{"compound": "orthorhombic C₃H₂₀N₄Se₁₀", "space_group": "Fmm2", "method": "PET-OMAD-S+D3(BJ) (machine-learned potential)", "formation energy [eV per atom]": -0.08}
{"compound": "KMnCl3", "space_group": "Pm-3m", "system": "-1% biaxial strain in the (111) plane", "method": "DFT (PBEsol)", "remark": "doubtful", "hole mass (harmonic mean over directions) [m_e]": 0.975}
{"compound": "monoclinic Bi₄SeSTe₄", "space_group": "C2/m", "system": "C2/m ordering, 100% unlike pairs", "method": "r²SCAN+D3(BJ)", "volume [Å³ per atom]": 32.6}
{"compound": "MnRh2Ga", "space_group": "Fm-3m", "system": "spins up-up-down-down", "method": "N12", "magnetic moment [μB per atom]": 0.00}
{"compound": "tetragonal NbF₄", "space_group": "I4/mmm", "method": "rVV10", "density of states within about 0.2 eV of the Fermi level [states/eV per atom]": 0.661}
{"compound": "ordered SnSe₀.₅Te₀.₅", "system": "isolated sheet, in-plane ε_xx = ε_yy = +2.4%", "method": "DFT (PBEsol)", "hole mass (harmonic mean over directions) [m_e]": 0.108, "energy relative to the unstrained cell [meV/atom]": 9.562, "mean in-plane stress, positive in tension [N/m]": 2.728}
{"compound": "cubic Ba₂BiAsO₆", "space_group": "Fm3̄m", "method": "MACE-MPA-0 (machine-learned potential)", "remark": "without LO-TO splitting", "highest zone-center phonon [cm⁻¹]": 651}
{"compound": "cubic Ca₂CdSeO₆", "space_group": "Fm3̄m", "method": "DFT (PBEsol)", "electron effective mass [electron masses]": 0.24}
{"compound": "tetragonal Pd₄In₃", "space_group": "I4/mmm", "method": "DFT-LDA", "density of states within about 0.2 eV of the Fermi level [states/eV per atom]": 0.402}
{"compound": "Ta6CrOsRu4", "space_group": "Immm", "method": "AM05", "density of states within about 0.4 eV of the Fermi level [states/eV per atom]": 0.882}
{"compound": "orthorhombic Ba₂MgBi₂", "space_group": "Cmc2₁", "system": "uniaxial ε_[010] = -2.4%, ε_⊥ = 0", "method": "r2SCAN meta-GGA", "mean distance to the nearest neighbour [Å]": 3.178, "shortest distance from Mg to its first shell of neighbours [Å]": 2.946, "longest distance from Mg to its first shell of neighbours [Å]": 3.098}
{"compound": "orthorhombic SrCu₃O₄", "space_group": "Cmmm", "method": "DFT (PBEsol)", "density of states within about 0.2 eV of the Fermi level [states/eV per atom]": 0.306, "spin polarisation near the Fermi level [%]": 2.28, "shear modulus (Hill average) [GPa]": 40.29, "Young's modulus (Hill average) [GPa]": 105.8, "largest spin moment on one atom [μB]": 0.223, "Poisson's ratio (Hill average)": 0.313}
{"compound": "tetragonal V₃In", "space_group": "P4/mmm", "method": "DFT (PBEsol)", "bulk modulus [GPa]": 155}
{"compound": "trigonal BaFeSbO₆", "space_group": "P312", "method": "r2SCAN meta-GGA", "onset of strong absorption (10 per μm) [eV]": 1.982, "reflectance at 589 nm [%]": 28.70, "refractive index at 589 nm": 3.143, "extinction coefficient at 589 nm": 0.684, "refractive index at 193 nm": 1.322, "extinction coefficient at 193 nm": 1.037}
{"compound": "trigonal GePb₈C₃", "space_group": "P3m1", "system": "biaxially strained by +1% in the (0001) plane, cell otherwise fixed", "method": "rev-vdW-DF2", "density of states within about 0.4 eV of the Fermi level [states/eV per atom]": 0.429, "energy relative to the unstrained cell [meV/atom]": 1.303, "mean in-plane stress, positive in tension [GPa]": 0.951}
{"compound": "ScPdSn", "space_group": "P-62m", "system": "-2% uniaxial strain along [0001]", "method": "WC", "density of states within about 0.2 eV of the Fermi level [states/eV per atom]": 0.381}
{"compound": "Nb15Sn", "space_group": "Pm-3m", "method": "vdW-DF2", "density of states within about 0.4 eV of the Fermi level [states/eV per atom]": 1.168}
{"compound": "tetragonal ordered GaP₀.₅As₀.₅", "space_group": "P4/mmm", "system": "lattice fixed to that of In₂PAs", "method": "HSE06 hybrid DFT", "mean Fermi velocity [10⁵ m/s]": 7.841}
{"compound": "Ca5Au4Ga", "space_group": "P4/mmm", "method": "SevenNet-0 (machine-learned potential)", "lowest optical phonon at the zone centre (negative if imaginary) [cm⁻¹]": 26.63}
{"compound": "monoclinic AgI₄", "space_group": "C2/m", "method": "PET-MAD-S 1.6 (machine-learned potential)", "remark": "doubtful: it includes the strain energy of another functional's geometry", "formation energy [eV per atom]": -0.25}
{"compound": "rhombohedral ZnCoCr₃AlSe₈", "space_group": "R3m", "method": "HSE06 hybrid DFT", "remark": "not the ground state", "magnetic moment [μB per atom]": 0.86}
{"compound": "monoclinic WP₄", "space_group": "C2/c", "method": "r2SCAN meta-GGA", "volume [Å³ per atom]": 16.3}
{"compound": "orthorhombic CrNi₃", "space_group": "Pmmm", "system": "ε_biax = +0.5% in the (001) plane", "method": "DFT (PBEsol)", "mean Fermi velocity [10⁵ m/s]": 2.432, "largest spin moment on one atom [μB]": 0.001, "energy relative to the unstrained cell [meV/atom]": 0.597, "mean in-plane stress, positive in tension [GPa]": 2.333, "spin polarisation near the Fermi level [%]": 3.76}
{"compound": "monoclinic MnNbSe₃", "space_group": "P2₁/m", "system": "lattice fixed to that of MnVSe₃", "method": "HISS", "calculated band gap [eV]": 0.00}
{"compound": "monoclinic Al₂Cr₂C₃", "space_group": "C2/m", "method": "r2SCAN meta-GGA", "formation energy [eV per atom]": 0.15}
{"compound": "monoclinic Sn₂SeSO₁₀", "space_group": "C2", "method": "HSE06 hybrid DFT", "lattice constant a [Å]": 7.041, "lattice constant b [Å]": 8.561, "lattice constant c [Å]": 7.149, "density [g/cm³]": 4.333, "mean distance to the nearest neighbour [Å]": 1.655, "β of the conventional cell [°]": 115.3}
{"compound": "trigonal Pb₂Bi₂S₅", "space_group": "P3̄m1", "system": "P3̄m1 ordering, 0% unlike pairs", "method": "DFT-LDA", "calculated band gap [eV]": 0.00}
{"compound": "cubic perovskite BaTiO₃", "method": "HSE06 hybrid DFT", "remark": "doubtful: it includes the strain energy of another functional's geometry", "formation energy [eV per atom]": -3.27, "experiment": "BaTiO3 (P4mm): formation enthalpy = -1659.8 kJ/mol (298 K)"}
{"compound": "HfZrFe4", "space_group": "P-3m1", "method": "DFT-LDA", "density of states within about 0.4 eV of the Fermi level [states/eV per atom]": 1.113, "spin polarisation near the Fermi level [%]": -11.31, "largest spin moment on one atom [μB]": 1.681}
{"compound": "orthorhombic Na₂SeO₄", "space_group": "Cmcm", "system": "lattice fixed to that of Na₂SO₄", "method": "HSE06@PBE", "calculated band gap [eV]": 5.57}
{"compound": "cubic RhIn₂", "space_group": "Fm3̄m", "method": "PBEsol+DMFT", "largest lasting moment of a d shell in the paramagnet [μB]": 0.045, "largest instantaneous moment of a d shell [μB]": 1.109, "mass enhancement of the quasiparticles": 1.057}
{"compound": "WSSe", "space_group": "P3m1", "system": "P3m1 order with 20% unlike pairs", "method": "DFT-LDA", "remark": "doubtful: it includes the strain energy of another functional's geometry", "energy relative to the P3m1 order with 13% unlike pairs [meV/atom]": -2.062}